Relaxed structures from a DFT study of these cases:
- a Ga vacancy with added 3 H near the interface of SiO2 on the polar faces of GaN
- a Ga vacancy near the interface of SiO2 on the polar faces of GaN

They can include metastable forms and reference structures, such as a clean host or a free molecule. Learned potentials proposed many of the starting structures, and made any amorphous part.

A periodic cell (Ga78H9N75O73Si33, charge +1, net moment 1 μB), relaxed in r2SCAN:
268
Lattice="11.4786 0 0 -0.4415 11.4701 0 0.483 -0.349 25.1699" pbc="T T T"
N 2.261 8.86 0.408
N 8.431 7.209 0.505
N 4.571 11.131 0.579
N 9.352 4.19 0.693
N 6.23 4.88 0.725
N 3.183 5.737 0.683
N 0.084 6.489 0.697
N 5.378 8.017 0.67
N 1.858 0.47 0.836
N 0.976 3.475 0.834
N 10.674 9.57 0.821
N 7.695 10.359 0.839
N 10.286 1.195 0.904
N 7.174 1.929 0.892
N 4.084 2.735 0.949
Ga 1.847 7.07 1.228
Ga 10.224 7.742 1.242
Ga 4.027 9.369 1.155
Ga 3.689 0.896 1.32
Ga 11.093 4.748 1.344
Ga 7.99 5.44 1.253
Ga 4.962 6.187 1.313
Ga 7.17 8.554 1.3
Ga 0.992 10.102 1.297
Ga 6.733 0.118 1.368
Ga 8.951 2.441 1.429
Ga 2.73 4.001 1.409
Ga 0.536 1.712 1.489
Ga 5.855 3.189 1.508
Ga 9.425 10.898 1.489
N 1.863 7.054 3.221
N 10.215 7.787 3.244
N 4.023 9.349 3.158
N 6.731 0.123 3.34
N 3.649 0.906 3.312
N 2.733 3.976 3.347
N 11.118 4.731 3.311
N 8.037 5.511 3.253
N 4.942 6.226 3.257
N 7.131 8.535 3.277
N 0.976 10.089 3.265
N 0.554 1.686 3.413
N 8.925 2.45 3.388
N 5.846 3.193 3.428
N 9.38 10.852 3.42
Ga 5.308 8.038 3.742
Ga 6.296 4.999 3.948
Ga 3.17 5.767 3.908
Ga 0.09 6.528 3.883
Ga 8.47 7.277 3.929
Ga 2.291 8.827 3.89
Ga 10.708 9.552 3.941
Ga 4.515 11.1 3.92
Ga 1.886 0.389 3.95
Ga 10.261 1.182 4.013
Ga 7.169 1.905 4.005
Ga 4.058 2.691 3.984
Ga 0.971 3.481 3.985
Ga 9.351 4.252 3.96
Ga 7.603 10.31 3.962
N 5.166 8.017 5.742
H 6.099 8.401 5.815
N 1.885 0.393 5.914
N 7.165 1.915 5.949
N 4.07 2.712 5.945
N 0.985 3.471 5.922
N 9.355 4.261 5.92
N 6.31 5.013 5.903
N 3.2 5.759 5.86
N 0.131 6.513 5.865
N 8.525 7.283 5.911
N 2.28 8.838 5.859
N 10.721 9.569 5.906
N 7.636 10.332 5.936
N 4.537 11.115 5.893
N 10.282 1.194 5.966
Ga 3.64 0.917 6.547
Ga 8.927 2.469 6.546
Ga 11.138 4.731 6.535
Ga 4.956 6.236 6.505
Ga 1.9 7.039 6.493
Ga 10.331 7.78 6.549
Ga 4.002 9.378 6.498
Ga 6.743 0.133 6.586
Ga 0.593 1.69 6.567
Ga 5.854 3.224 6.552
Ga 2.734 4 6.551
Ga 8.045 5.519 6.615
Ga 0.985 10.102 6.575
Ga 9.44 10.879 6.562
Ga 7.649 8.671 6.859
N 4.935 6.057 8.435
N 1.934 7.048 8.428
N 6.776 0.144 8.542
N 3.648 0.913 8.504
N 0.615 1.675 8.526
N 8.928 2.463 8.476
N 5.854 3.236 8.507
N 2.716 4.012 8.499
N 11.147 4.719 8.481
N 10.273 7.795 8.508
N 4.062 9.392 8.457
N 9.438 10.83 8.515
N 8.044 5.521 8.581
N 7.242 8.579 8.635
N 1.022 10.096 8.557
H 4.838 8.757 8.67
Ga 10.278 1.185 9.037
Ga 0.162 6.521 9.019
Ga 7.179 1.952 9.15
Ga 4.056 2.738 9.071
Ga 9.384 4.227 9.148
Ga 4.56 11.169 9.137
Ga 1.913 0.404 9.236
Ga 0.974 3.461 9.201
Ga 3.183 5.774 9.208
Ga 2.322 8.788 9.152
Ga 10.747 9.548 9.223
Ga 7.673 10.341 9.247
Ga 6.305 4.983 9.279
Ga 8.497 7.294 9.277
H 5.688 7.942 10.46
N 10.254 1.193 10.913
N 0.252 6.521 10.883
N 4.004 2.763 10.956
N 7.142 1.955 11.099
N 9.374 4.212 11.085
N 3.252 5.773 11.123
N 2.409 8.797 11.09
N 4.56 11.151 11.113
N 0.918 3.435 11.223
N 8.538 7.272 11.243
N 7.77 10.375 11.188
N 1.948 0.412 11.294
N 6.236 4.959 11.28
N 10.813 9.49 11.265
N 5.532 8.044 11.473
Ga 4.145 9.356 11.512
Ga 11.123 4.846 11.632
Ga 0.453 1.579 11.729
Ga 8.941 2.422 11.687
Ga 5.736 3.114 11.748
Ga 10.386 7.594 11.71
Ga 9.57 10.921 11.72
Ga 6.822 0.166 11.751
Ga 3.765 1.053 11.76
Ga 2.733 3.997 11.809
Ga 8.041 5.448 11.811
Ga 1.916 7.003 11.809
Ga 1.118 10.039 11.924
Ga 7.358 8.634 12.011
Ga 4.922 6.218 12.052
O 10.655 6.046 13.08
O 10.971 0.341 13.216
O 4.901 2.04 13.216
H 2.761 3.96 13.333
H 1.699 6.953 13.315
O 8.941 1.998 13.447
O 6.181 11.246 13.471
O 8.207 5.293 13.593
O 1.504 9.767 13.659
O 7.469 8.934 13.793
O 4.808 6.317 13.859
Si 9.83 0.948 14.286
Si 9.628 5.584 14.277
Si 7.085 10.362 14.472
Si 4.974 2.436 14.826
O 8.494 11.156 14.786
O 6.08 3.641 14.877
O 3.191 8.085 14.907
O 10.171 4.257 14.99
Si 2.404 9.5 14.958
O 3.559 10.653 14.972
Si 3.927 6.668 15.172
O 3.522 2.934 15.327
O 9.636 6.841 15.294
O 2.792 5.501 15.367
O 10.59 1.691 15.495
O 0.997 3.491 15.72
O 5.441 1.211 15.756
O 6.106 10.255 15.769
Si 10.908 3.212 15.975
Si 2.503 4.023 15.963
O 7.373 5.857 16.037
Si 4.735 11.095 16.007
Si 6.789 4.327 16.174
O 1.535 9.566 16.303
Si 8.524 6.956 16.454
O 4.776 6.797 16.581
O 7.918 3.312 16.717
O 8.187 8.532 16.672
O 10.498 9.88 16.859
O 5.627 4.45 17.303
O 10.358 3.358 17.506
O 2.662 4.09 17.545
Si 0.492 9.599 17.512
Si 9.024 9.658 17.504
O 4.202 10.829 17.506
O 8.115 10.983 17.695
Si 5.274 5.933 17.885
O 9.121 6.473 17.878
Si 8.823 3.21 18.071
O 0.519 8.174 18.302
O 0.907 10.803 18.533
O 6.608 6.433 18.704
O 8.569 1.825 18.844
Si 2.75 4.867 18.942
Si 4.866 -0.161 19.038
Si 8.004 0.321 19.005
O 4.074 5.81 18.953
O 9.378 9.197 19.023
O 6.413 0.282 19.147
O 8.358 4.369 19.114
Si 8.142 5.977 19.076
O 1.458 5.81 19.186
O 3.984 1.177 19.303
Si 0.991 7.305 19.59
O 2.877 3.672 19.998
O 4.021 10.057 20.014
Si 1.182 -0.13 20.062
O 2.268 8.051 20.241
O 1.626 1.41 20.286
Si 3.103 2.11 20.304
Si 9.425 10.109 20.371
O 8.135 11.076 20.352
O 8.602 6.633 20.47
O 10.683 11.113 20.488
O 11.237 7.137 20.653
Si 2.86 9.385 20.937
O 1.669 10.473 21.057
Si 9.778 7.373 21.301
O 9.486 8.958 21.491
O 3.925 2.201 21.691
O 5.341 0.045 22.306
O 3.225 8.947 22.471
Si 4.814 1.472 22.8
O 9.669 6.756 22.829
O 5.718 8.96 23.391
O 4.901 4.462 23.49
O 11.049 4.566 23.533
O 2.299 5.05 23.523
O 1.085 7.648 23.486
O 6.028 2.228 23.578
O 9.738 2.216 23.621
O 8.348 4.42 23.617
O 6.96 6.559 23.638
O 1.098 1.205 23.726
Ga 5.591 10.703 23.747
O 7.777 -0.246 23.796
O 4.263 6.905 23.774
O 8.3 8.63 23.829
Si 2.244 8.71 23.756
O 9.901 10.646 23.828
O 3.686 1.005 23.946
Ga 6.589 3.997 23.939
Ga 0.73 5.897 23.893
Si 8.515 7.044 23.926
O 1.583 10.202 23.864
Si 9.768 3.76 24.033
Ga 10.834 0.892 24.091
Si 3.75 5.379 24.051
Si 5.719 7.556 24.059
Si 2.282 0.279 24.242
Si 8.431 10.166 24.233
H 7.631 1.55 25.035
H 1.461 3.068 24.98
H 11.096 9.345 24.974
H 4.659 2.414 25.104

A periodic cell (Ga78H9N75O73Si33, charge +1, net moment 1 μB), relaxed in r2SCAN:
268
Lattice="11.4786 0 0 -0.4415 11.4701 0 0.483 -0.349 25.1699" pbc="T T T"
N 2.273 8.851 0.407
N 8.441 7.2 0.503
N 4.581 11.12 0.577
N 9.362 4.18 0.691
N 6.239 4.871 0.724
N 3.195 5.729 0.68
N 0.097 6.481 0.692
N 5.388 8.008 0.664
N 1.87 0.461 0.835
N 0.989 3.465 0.829
N 10.687 9.563 0.816
N 7.704 10.35 0.838
N 10.298 1.185 0.9
N 7.181 1.917 0.888
N 4.093 2.723 0.948
Ga 7.998 5.43 1.245
Ga 1.86 7.063 1.228
Ga 10.237 7.735 1.232
Ga 4.039 9.357 1.159
Ga 3.701 0.883 1.325
Ga 11.107 4.739 1.333
Ga 4.972 6.183 1.312
Ga 7.177 8.546 1.297
Ga 1.005 10.092 1.298
Ga 6.739 0.106 1.37
Ga 8.959 2.427 1.419
Ga 2.742 3.993 1.406
Ga 0.547 1.702 1.485
Ga 5.863 3.177 1.502
Ga 9.436 10.888 1.484
N 1.878 7.047 3.22
N 10.232 7.78 3.233
N 4.037 9.336 3.157
N 6.737 0.11 3.341
N 3.662 0.891 3.315
N 2.745 3.967 3.345
N 11.134 4.722 3.301
N 8.047 5.499 3.251
N 4.952 6.222 3.255
N 7.143 8.526 3.273
N 0.992 10.077 3.265
N 0.565 1.677 3.41
N 8.932 2.434 3.38
N 5.854 3.181 3.422
N 9.392 10.842 3.416
Ga 5.322 8.033 3.765
Ga 9.369 4.233 3.929
Ga 6.295 4.989 3.932
Ga 3.183 5.759 3.909
Ga 0.106 6.522 3.872
Ga 8.487 7.273 3.906
Ga 2.312 8.82 3.905
Ga 10.723 9.545 3.936
Ga 4.521 11.076 3.94
Ga 1.897 0.378 3.95
Ga 10.273 1.17 4.006
Ga 7.173 1.891 3.999
Ga 4.066 2.677 3.984
Ga 0.985 3.471 3.979
Ga 7.613 10.301 3.957
N 5.174 8.008 5.751
N 1.89 0.387 5.91
N 7.168 1.905 5.945
N 4.075 2.7 5.943
N 0.996 3.465 5.919
N 9.383 4.232 5.898
N 6.312 5 5.894
N 3.215 5.75 5.861
N 0.145 6.504 5.856
N 8.554 7.267 5.893
H 6.087 8.429 5.869
N 2.298 8.83 5.865
N 10.73 9.562 5.9
N 7.648 10.323 5.929
N 4.542 11.086 5.904
N 10.288 1.186 5.962
Ga 3.65 0.896 6.55
Ga 8.928 2.449 6.53
Ga 5.853 3.21 6.547
Ga 11.157 4.729 6.519
Ga 8.074 5.485 6.486
Ga 4.963 6.237 6.525
Ga 1.917 7.037 6.489
Ga 10.358 7.775 6.538
Ga 6.74 0.115 6.581
Ga 0.602 1.682 6.562
Ga 2.745 3.993 6.552
Ga 4.019 9.348 6.621
Ga 1.002 10.092 6.574
Ga 9.451 10.872 6.559
Ga 7.687 8.662 6.842
H 7.25 6.37 8.323
N 4.947 6.043 8.447
N 1.938 7.044 8.42
N 6.774 0.136 8.533
N 3.64 0.923 8.501
N 0.604 1.684 8.521
N 8.904 2.49 8.467
N 5.837 3.204 8.507
N 2.703 4.016 8.503
N 11.124 4.737 8.471
N 7.933 5.617 8.535
N 10.335 7.807 8.503
N 4.033 9.384 8.512
N 0.994 10.111 8.549
N 9.431 10.844 8.512
N 7.352 8.558 8.626
Ga 10.273 1.191 9.031
Ga 0.198 6.528 9.028
Ga 4.027 2.721 9.075
Ga 2.344 8.809 9.12
Ga 4.542 11.107 9.101
Ga 1.913 0.401 9.221
Ga 7.16 1.928 9.153
Ga 0.972 3.461 9.198
Ga 9.42 4.196 9.157
Ga 3.192 5.79 9.196
Ga 10.76 9.579 9.228
Ga 7.662 10.342 9.232
Ga 6.187 4.891 9.36
Ga 8.65 7.411 9.364
H 5.696 7.912 10.395
N 10.241 1.202 10.906
N 0.25 6.519 10.892
N 4 2.759 10.963
N 7.136 1.954 11.099
N 9.354 4.231 11.062
N 3.253 5.769 11.118
N 2.385 8.79 11.076
N 4.559 11.149 11.098
N 0.904 3.434 11.219
N 7.765 10.375 11.175
N 1.938 0.411 11.282
N 6.227 4.939 11.315
N 8.567 7.281 11.284
N 10.812 9.496 11.276
N 5.55 8.022 11.411
Ga 4.155 9.324 11.352
Ga 11.124 4.85 11.634
Ga 6.804 0.155 11.734
Ga 3.758 1.031 11.734
Ga 0.445 1.574 11.731
Ga 8.927 2.421 11.684
Ga 9.562 10.925 11.716
Ga 5.725 3.088 11.788
Ga 2.727 3.996 11.808
Ga 8.032 5.457 11.819
Ga 1.926 7.01 11.805
Ga 10.42 7.604 11.762
Ga 1.133 10.038 11.924
Ga 7.337 8.646 12.001
Ga 4.91 6.235 12.05
O 10.664 6.031 13.094
O 10.981 0.368 13.204
O 4.899 2.047 13.23
H 2.735 3.961 13.333
H 1.705 6.946 13.312
O 6.66 -0.153 13.475
O 8.976 2.047 13.452
O 8.217 5.278 13.592
O 1.486 9.774 13.669
O 7.456 8.964 13.777
O 4.815 6.338 13.857
Si 9.847 0.973 14.282
Si 9.63 5.583 14.29
Si 7.094 10.396 14.462
Si 4.975 2.443 14.838
O 8.516 11.174 14.773
O 6.084 3.647 14.886
O 3.188 8.093 14.914
O 10.166 4.271 15.026
Si 2.405 9.51 14.956
O 3.562 10.662 14.972
Si 3.932 6.682 15.172
O 3.523 2.945 15.33
O 9.628 6.858 15.282
O 2.802 5.511 15.364
O 10.607 1.702 15.5
O 1.001 3.511 15.734
O 5.437 1.221 15.771
O 6.117 10.278 15.759
Si 10.916 3.219 15.993
Si 2.51 4.037 15.969
O 7.381 5.86 16.036
Si 4.738 11.102 16.007
Si 6.796 4.331 16.182
O 1.544 9.579 16.308
Si 8.526 6.965 16.455
O 4.784 6.804 16.58
O 7.925 3.316 16.726
O 8.191 8.539 16.679
O 10.506 9.882 16.861
O 5.635 4.458 17.312
O 10.365 3.353 17.524
O 2.679 4.103 17.549
Si 0.5 9.603 17.515
Si 9.033 9.664 17.509
O 4.214 10.822 17.506
O 8.126 10.991 17.7
Si 5.282 5.944 17.888
O 9.13 6.475 17.874
Si 8.826 3.213 18.082
O 0.528 8.175 18.301
O 0.911 10.804 18.541
O 6.618 6.445 18.701
O 8.569 1.83 18.857
Si 2.764 4.874 18.948
Si 4.874 -0.163 19.038
Si 8.011 0.324 19.012
O 4.084 5.821 18.959
O 9.39 9.204 19.027
O 8.363 4.376 19.12
Si 8.15 5.985 19.076
O 6.42 0.28 19.151
O 1.469 5.812 19.192
O 3.992 1.176 19.298
Si 0.999 7.308 19.59
O 2.894 3.674 19.999
O 4.029 10.057 20.014
Si 1.192 -0.126 20.069
O 2.273 8.055 20.243
O 1.637 1.414 20.289
Si 3.116 2.111 20.303
Si 9.436 10.113 20.377
O 8.144 11.078 20.357
O 8.609 6.643 20.468
O 10.693 11.118 20.498
O 11.245 7.139 20.652
Si 2.869 9.388 20.941
O 1.682 10.479 21.063
Si 9.788 7.375 21.303
O 9.498 8.96 21.496
O 3.943 2.197 21.687
O 5.354 0.037 22.304
O 3.236 8.946 22.472
Si 4.826 1.464 22.798
O 9.679 6.751 22.826
O 5.73 8.951 23.383
O 4.912 4.454 23.486
O 11.059 4.56 23.532
O 2.311 5.04 23.519
O 1.098 7.641 23.481
O 6.039 2.219 23.579
O 9.751 2.208 23.618
O 8.358 4.411 23.616
O 6.97 6.549 23.634
O 1.11 1.197 23.724
Ga 5.6 10.693 23.746
O 7.787 -0.255 23.794
O 4.272 6.897 23.77
O 8.309 8.622 23.829
Si 2.256 8.703 23.756
O 9.91 10.637 23.826
O 3.696 0.996 23.941
Ga 6.598 3.989 23.937
Ga 0.743 5.89 23.888
Si 8.524 7.036 23.924
O 1.591 10.193 23.865
Si 9.779 3.751 24.03
Si 3.761 5.371 24.048
Ga 10.845 0.882 24.086
Si 5.728 7.548 24.054
Si 2.293 0.269 24.241
Si 8.44 10.158 24.232
H 7.636 1.534 25.031
H 1.478 3.055 24.975
H 11.111 9.341 24.97
H 4.665 2.398 25.102

A periodic cell (Ga78H9N75O73Si33), relaxed in r2SCAN:
268
Lattice="11.4786 0 0 -0.4415 11.4701 0 0.483 -0.349 25.1699" pbc="T T T"
N 2.288 8.865 0.426
N 8.446 7.218 0.505
N 4.58 11.128 0.595
N 9.366 4.198 0.692
N 6.235 4.897 0.738
N 3.208 5.749 0.708
N 0.101 6.496 0.704
N 5.398 8.026 0.68
N 1.871 0.478 0.836
N 0.993 3.485 0.839
N 10.694 9.578 0.815
N 7.709 10.368 0.835
N 10.3 1.205 0.897
N 7.183 1.942 0.887
N 4.095 2.741 0.955
Ga 10.239 7.751 1.246
Ga 4.058 9.363 1.207
Ga 3.702 0.901 1.333
Ga 8 5.448 1.26
Ga 1.863 7.077 1.251
Ga 7.185 8.563 1.318
Ga 1.012 10.107 1.305
Ga 6.746 0.13 1.372
Ga 8.962 2.447 1.429
Ga 2.746 4.012 1.427
Ga 11.106 4.756 1.353
Ga 4.983 6.217 1.364
Ga 0.548 1.72 1.492
Ga 5.865 3.201 1.516
Ga 9.441 10.905 1.485
N 8.043 5.509 3.25
N 1.878 7.059 3.234
N 10.234 7.79 3.236
N 4.073 9.333 3.211
N 6.738 0.138 3.331
N 3.658 0.91 3.315
N 11.129 4.738 3.312
N 4.969 6.269 3.308
N 7.173 8.551 3.274
N 1 10.088 3.266
N 0.566 1.693 3.412
N 8.935 2.453 3.381
N 5.851 3.204 3.43
N 2.748 3.992 3.359
N 9.401 10.861 3.408
Ga 3.194 5.784 3.935
Ga 0.101 6.536 3.897
Ga 8.492 7.273 3.929
Ga 5.396 8.064 3.907
Ga 2.322 8.829 3.908
Ga 10.723 9.555 3.938
Ga 4.527 11.104 3.936
Ga 1.895 0.392 3.955
Ga 10.272 1.185 4.018
Ga 7.175 1.915 4.003
Ga 4.066 2.696 3.994
Ga 0.981 3.489 3.99
Ga 9.358 4.254 3.959
Ga 6.301 5.008 3.972
Ga 7.62 10.333 3.96
N 1.879 0.392 5.91
N 7.159 1.925 5.94
N 4.061 2.709 5.945
N 0.98 3.473 5.922
N 9.353 4.256 5.912
N 6.289 5.012 5.92
N 3.208 5.772 5.882
N 0.11 6.532 5.871
N 8.488 7.286 5.894
N 5.403 8.064 5.897
N 2.318 8.838 5.867
N 10.726 9.567 5.892
N 7.618 10.334 5.916
N 4.529 11.117 5.897
N 10.27 1.174 5.963
Ga 3.633 0.91 6.549
Ga 8.924 2.461 6.538
Ga 11.131 4.741 6.529
Ga 4.963 6.278 6.539
Ga 1.889 7.048 6.497
Ga 10.255 7.8 6.534
Ga 7.171 8.558 6.541
Ga 4.076 9.341 6.499
Ga 9.398 10.831 6.542
Ga 6.739 0.138 6.563
Ga 0.578 1.682 6.563
Ga 5.843 3.224 6.555
Ga 2.731 4.004 6.554
Ga 8.037 5.519 6.594
Ga 0.991 10.094 6.567
N 1.922 7.049 8.426
N 6.752 0.137 8.521
N 3.623 0.921 8.5
N 0.594 1.673 8.518
N 8.91 2.456 8.465
N 5.834 3.22 8.503
N 2.695 4.007 8.495
N 11.129 4.719 8.472
N 4.944 6.154 8.5
N 10.26 7.802 8.488
N 7.297 8.593 8.505
N 4.002 9.43 8.456
N 0.989 10.104 8.543
N 9.429 10.824 8.49
N 8.019 5.514 8.56
H 4.687 8.775 8.82
Ga 10.262 1.181 9.023
Ga 0.15 6.522 9.003
H 5.158 7.039 8.953
H 6.426 8.349 8.971
Ga 7.157 1.947 9.14
Ga 4.034 2.738 9.074
Ga 9.364 4.221 9.136
Ga 4.531 11.185 9.148
Ga 1.892 0.404 9.231
Ga 0.958 3.457 9.193
Ga 3.162 5.752 9.207
Ga 8.537 7.266 9.232
Ga 2.277 8.799 9.155
Ga 10.731 9.551 9.216
Ga 7.686 10.385 9.195
Ga 6.276 4.951 9.274
N 10.226 1.179 10.899
N 0.226 6.523 10.867
N 3.982 2.758 10.957
N 7.121 1.949 11.087
N 9.353 4.207 11.07
N 3.227 5.761 11.119
N 2.384 8.801 11.076
N 7.739 10.363 11.127
N 4.53 11.14 11.105
N 0.894 3.428 11.212
N 8.515 7.27 11.191
N 1.924 0.408 11.284
N 6.216 4.948 11.265
N 10.795 9.49 11.253
N 5.496 8.041 11.415
Ga 4.174 9.291 11.492
Ga 11.104 4.845 11.608
Ga 6.792 0.147 11.711
Ga 3.748 1.039 11.744
Ga 0.426 1.57 11.716
Ga 8.917 2.416 11.672
Ga 5.716 3.117 11.742
Ga 10.353 7.597 11.685
Ga 9.533 10.902 11.7
Ga 2.715 3.999 11.812
Ga 8.014 5.452 11.783
Ga 1.901 7.009 11.789
Ga 7.244 8.608 11.933
Ga 1.113 10.03 11.915
Ga 4.926 6.296 11.999
O 10.642 6.042 13.063
O 10.959 0.338 13.197
O 4.887 2.041 13.214
H 2.7 3.921 13.335
H 1.671 6.959 13.296
O 8.958 2.024 13.441
O 6.671 -0.16 13.456
O 8.194 5.302 13.571
O 7.53 8.98 13.709
O 1.489 9.768 13.661
O 4.789 6.244 13.836
Si 9.834 0.957 14.27
Si 9.615 5.585 14.254
Si 7.111 10.374 14.423
Si 4.975 2.426 14.818
O 8.506 11.174 14.799
O 6.091 3.622 14.876
O 3.206 8.073 14.882
Si 2.412 9.482 14.937
O 10.154 4.265 14.989
O 3.559 10.642 14.969
Si 3.936 6.65 15.14
O 3.531 2.935 15.337
O 9.634 6.84 15.277
O 2.783 5.507 15.383
O 10.602 1.697 15.482
O 5.439 1.198 15.75
O 0.995 3.5 15.705
O 6.12 10.239 15.717
Si 10.907 3.218 15.958
Si 2.503 4.023 15.956
O 7.384 5.843 16.035
Si 4.754 11.076 15.981
Si 6.795 4.313 16.165
O 1.551 9.531 16.296
Si 8.53 6.949 16.441
O 4.791 6.788 16.555
O 7.922 3.299 16.717
O 8.194 8.525 16.666
O 10.513 9.869 16.858
O 5.635 4.441 17.298
O 10.366 3.359 17.496
O 2.647 4.074 17.544
Si 0.51 9.581 17.502
Si 9.033 9.652 17.492
O 4.249 10.801 17.493
O 8.125 10.977 17.691
Si 5.282 5.931 17.861
O 9.13 6.469 17.868
Si 8.833 3.206 18.064
O 0.527 8.161 18.306
O 0.935 10.786 18.521
O 6.614 6.429 18.692
O 8.587 1.821 18.842
Si 2.761 4.858 18.932
O 4.078 5.809 18.928
Si 4.889 -0.176 19.022
Si 8.022 0.318 19.001
O 9.383 9.189 19.014
O 8.368 4.366 19.108
Si 8.149 5.974 19.065
O 6.431 0.278 19.153
O 1.471 5.798 19.199
O 4.001 1.161 19.279
Si 1.003 7.295 19.594
Si 1.207 -0.14 20.046
O 2.909 3.663 19.989
O 4.038 10.049 20.007
O 2.28 8.045 20.242
O 1.649 1.402 20.268
Si 3.13 2.098 20.286
O 8.158 11.075 20.347
Si 9.444 10.103 20.359
O 8.611 6.632 20.459
O 10.706 11.104 20.466
O 11.248 7.127 20.656
Si 2.879 9.379 20.936
O 1.69 10.469 21.05
Si 9.786 7.367 21.298
O 9.506 8.955 21.482
O 3.956 2.185 21.67
O 5.349 0.036 22.324
O 3.247 8.941 22.467
Si 4.832 1.472 22.801
O 9.669 6.757 22.825
O 5.733 8.96 23.396
O 4.909 4.467 23.501
O 11.058 4.587 23.531
O 1.115 7.653 23.495
O 6.046 2.237 23.569
O 9.765 2.231 23.61
O 8.356 4.42 23.622
O 2.317 5.05 23.551
O 6.971 6.566 23.647
O 1.113 1.2 23.717
O 7.782 -0.241 23.796
O 4.274 6.911 23.789
O 8.318 8.641 23.82
Si 2.28 8.71 23.767
Ga 5.596 10.698 23.771
O 9.907 10.659 23.817
O 3.697 1.028 23.945
Ga 0.75 5.905 23.911
Si 8.526 7.055 23.932
O 1.624 10.206 23.863
Si 9.782 3.771 24.036
Ga 6.597 4.007 23.956
Ga 10.848 0.901 24.091
Si 3.768 5.386 24.079
Si 5.731 7.561 24.077
Si 2.301 0.285 24.245
Si 8.441 10.175 24.233
H 7.637 1.564 25.031
H 1.485 3.083 24.985
H 11.12 9.349 24.968
H 4.659 2.421 25.11
